Compound, Space group, System, Functional, Surface energy [J/m2]
AgAsS, Pnma, (011)-oriented surface, DFT (r2SCAN), 0.39
Zr6N, P-3m1, (01-11) surface, DFT (r2SCAN), 1.79